Calculated properties

[r²SCAN] Dy2Mn3Cu9P7 in P-6: number of electrons in occupied 5d states per Dy atom = 2.4, number of electrons in occupied 3d states per Mn atom = 5.6, mean energy of the filled manganese 3d states measured from the Fermi level = -3.57 eV, number of electrons in occupied 3d states per Cu atom = 9.7, mean energy of the filled copper 3d states measured from the Fermi level = -4.00 eV, number of electrons in occupied 3p states per P atom = 4.3
[r²SCAN] AgZnScF6 in P-31c: number of electrons in occupied 4d states per Ag atom = 10, normalized first moment of the occupied Ag 4d projected density of states about the VBM = -0.54 eV, number of electrons in occupied 3d states per Zn atom = 10, normalized first moment of the occupied Zn 3d projected density of states about the VBM = -4.55 eV, number of electrons in occupied 3d states per Sc atom = 1.0, normalized first moment of the occupied Sc 3d projected density of states about the VBM = -4.81 eV
[r²SCAN] TbPdGe in Imm2, #44: number of electrons in occupied 5d states per Tb atom = 2.1, mean energy of the filled terbium 5d states measured from the Fermi level = -2.65 eV, number of electrons in occupied 4d states per Pd atom = 9.2, mean energy of the filled palladium 4d states measured from the Fermi level = -3.51 eV, number of electrons in occupied 4s states per Ge atom = 1.4, mean energy of the filled germanium 4s states measured from the Fermi level = -8.87 eV
[r²SCAN] LaMg3Ga2 in C2/m: number of electrons in occupied 4p states per Ga atom = 3.1, mean energy of the filled gallium 4p states measured from the Fermi level = -1.97 eV
[r²SCAN] Ti2P in Pnma, #62: number of electrons in occupied 3d states per Ti atom = 3.1, mean energy of the filled titanium 3d states measured from the Fermi level = -1.59 eV, number of electrons in occupied 3p states per P atom = 3.9, mean energy of the filled phosphorus 3p states measured from the Fermi level = -4.18 eV
[r²SCAN] ScRh5In4 in P4/mmm, #123: number of electrons in occupied 5p states per In atom = 2.0, mean energy of the filled indium 5p states measured from the Fermi level = -4.18 eV
[r2SCAN+rVV10] La5Y3As8 in R-3m: number of electrons in occupied 5d states per La atom = 1.9, number of electrons in occupied 4f states per La atom = 0.2, mean energy of the filled lanthanum 4f states measured from the Fermi level = -1.31 eV, number of electrons in occupied 4d states per Y atom = 1.8, number of electrons in occupied 4s states per As atom = 1.5, mean energy of the filled arsenic 4s states measured from the Fermi level = -9.80 eV
[r2SCAN+rVV10] C13H17FO2 in C2, #5: number of electrons in occupied 2p states per F atom = 5.2, normalized first moment of the occupied F 2p projected density of states about the VBM = -5.50 eV
[r²SCAN] ZrNb2Co9 in R-3m, #166: number of electrons in occupied 4d states per Zr atom = 3.1, mean energy of the filled zirconium 4d states measured from the Fermi level = -2.72 eV, number of electrons in occupied 4d states per Nb atom = 4.4, mean energy of the filled niobium 4d states measured from the Fermi level = -2.41 eV, number of electrons in occupied 3d states per Co atom = 7.7, mean energy of the filled cobalt 3d states measured from the Fermi level = -2.81 eV
[r²SCAN] Ni6SbSe2 in I4mm, #107: number of electrons in occupied 4p states per Se atom = 4.5, mean energy of the filled selenium 4p states measured from the Fermi level = -5.12 eV
[r²SCAN] LaAgZn in Imm2, #44: number of electrons in occupied 3d states per Zn atom = 9.9, mean energy of the filled zinc 3d states measured from the Fermi level = -7.28 eV
[r²SCAN] Sc4Ru2PdZn in R-3m, #166: number of electrons in occupied 3d states per Zn atom = 9.9, mean energy of the filled zinc 3d states measured from the Fermi level = -7.45 eV
[r²SCAN] SrIn4Sn in P6/mmm, #191: number of electrons in occupied 5p states per Sn atom = 2.3, mean energy of the filled tin 5p states measured from the Fermi level = -2.91 eV
[r²SCAN] Ce3Cu4Ge4 in Immm: number of electrons in occupied 4s states per Ge atom = 1.4, mean energy of the filled germanium 4s states measured from the Fermi level = -8.58 eV, number of electrons in occupied 4p states per Ge atom = 3.1, mean energy of the filled germanium 4p states measured from the Fermi level = -2.53 eV
[r2SCAN+rVV10] C14H16CdN2O6S in C2/c, #15: number of electrons in occupied 2p states per C atom = 2.8, normalized first moment of the occupied C 2p projected density of states about the VBM = -4.77 eV, number of electrons in occupied 2p states per O atom = 5.0, normalized first moment of the occupied O 2p projected density of states about the VBM = -3.46 eV, number of electrons in occupied 3p states per S atom = 1.2, normalized first moment of the occupied S 3p projected density of states about the VBM = -6.30 eV
[r2SCAN+rVV10] C24H12Cl4O8S8 in C2/m, #12: number of electrons in occupied 3p states per S atom = 3.7, normalized first moment of the occupied S 3p projected density of states about the VBM = -5.09 eV, number of electrons in occupied 3p states per Cl atom = 5.1, normalized first moment of the occupied Cl 3p projected density of states about the VBM = -4.13 eV
[r²SCAN] YInTeO6 in P-31c: number of electrons in occupied 5s states per Te atom = 0.7, normalized first moment of the occupied Te 5s projected density of states about the VBM = -8.85 eV, number of electrons in occupied 5p states per Te atom = 1.2, normalized first moment of the occupied Te 5p projected density of states about the VBM = -4.87 eV, number of electrons in occupied 2p states per O atom = 5.0, normalized first moment of the occupied O 2p projected density of states about the VBM = -2.01 eV
[r²SCAN] PuIn in P4/mmm: number of electrons in occupied 6d states per Pu atom = 2.3, mean energy of the filled plutonium 6d states measured from the Fermi level = -2.14 eV, number of electrons in occupied 5f states per Pu atom = 5.4, mean energy of the filled plutonium 5f states measured from the Fermi level = -0.85 eV, number of electrons in occupied 5s states per In atom = 1.0, mean energy of the filled indium 5s states measured from the Fermi level = -5.38 eV
[r²SCAN] Li3Pt2Si in I41/amd, #141: number of electrons in occupied 5d states per Pt atom = 9.2, mean energy of the filled platinum 5d states measured from the Fermi level = -3.56 eV, number of electrons in occupied 3p states per Si atom = 3.2, mean energy of the filled silicon 3p states measured from the Fermi level = -3.95 eV
[r²SCAN] Eu2VO4(SO4) in I-4m2, #119: number of electrons in occupied 3p states per S atom = 1.2, mean energy of the filled sulfur 3p states measured from the Fermi level = -9.05 eV, number of electrons in occupied 2p states per O atom = 4.8, mean energy of the filled oxygen 2p states measured from the Fermi level = -4.72 eV
[r2SCAN+rVV10] Sr6Sb3O2 in I4/mmm, #139: number of electrons in occupied 5s states per Sb atom = 1.8, mean energy of the filled antimony 5s states measured from the Fermi level = -7.76 eV, number of electrons in occupied 5p states per Sb atom = 4.8, mean energy of the filled antimony 5p states measured from the Fermi level = -0.76 eV, number of electrons in occupied 2p states per O atom = 5.4, mean energy of the filled oxygen 2p states measured from the Fermi level = -2.33 eV
[r2SCAN+rVV10] C5H8CuO5 in P21/c, #14: number of electrons in occupied 3d states per Cu atom = 9.2, normalized first moment of the occupied Cu 3d projected density of states about the VBM = -1.83 eV, number of electrons in occupied 1s states per H atom = 0.6, normalized first moment of the occupied H 1s projected density of states about the VBM = -5.13 eV, number of electrons in occupied 2p states per C atom = 2.5, normalized first moment of the occupied C 2p projected density of states about the VBM = -5.03 eV
[r²SCAN] Ag9Zn2In in P4/mmm, #123: number of electrons in occupied 4d states per Ag atom = 9.9, mean energy of the filled silver 4d states measured from the Fermi level = -5.05 eV, number of electrons in occupied 3d states per Zn atom = 10, mean energy of the filled zinc 3d states measured from the Fermi level = -7.68 eV, number of electrons in occupied 5s states per In atom = 1.4, mean energy of the filled indium 5s states measured from the Fermi level = -5.91 eV
[r²SCAN] K2PdC2 in P-3m1, #164: number of electrons in occupied 3p states per K atom = 6.0, normalized first moment of the occupied K 3p projected density of states about the VBM = -14.04 eV, number of electrons in occupied 4d states per Pd atom = 9.3, normalized first moment of the occupied Pd 4d projected density of states about the VBM = -1.45 eV, number of electrons in occupied 2p states per C atom = 3.3, normalized first moment of the occupied C 2p projected density of states about the VBM = -3.21 eV